Y2Sc2Ge2O (space group I4/mmm) by r²SCAN => site magnetic moment (max.) 0.18 Bohr magnetons, saturation magnetisation μ_0M_s 0.14 T, modulus of the electron spin polarization P(EF) 37 %, energetic preference for ferromagnetism over the lowest-lying alternative ordering 29.3 meV per magnetic atom
Mg3IrO6 (space group R-3) by r²SCAN => site magnetic moment (max.) 1.18 Bohr magnetons, saturation magnetisation μ_0M_s 0.00 T, energetic preference for ferromagnetism over the lowest-lying alternative ordering -60 meV per magnetic atom
Ni3Ga (space group P63/mmc) by r²SCAN (remark: the magnetic order is undecided) => site magnetic moment (max.) 0.40 Bohr magnetons, saturation magnetisation μ_0M_s 0.00 T, modulus of the electron spin polarization P(EF) 0.00 %, energetic preference for ferromagnetism over the lowest-lying alternative ordering -2 meV per magnetic atom; vs observed: Ni3Ga (Pm-3m): saturation moment per atom 0.122 μB (doped with 1 at.% Fe; printed per Fe atom, magnetization)
CeFe2Al10 (space group Cmcm) by r²SCAN => site magnetic moment (max.) 1.23 Bohr magnetons, saturation magnetisation μ_0M_s 0.00 T, modulus of the electron spin polarization P(EF) 0.00 %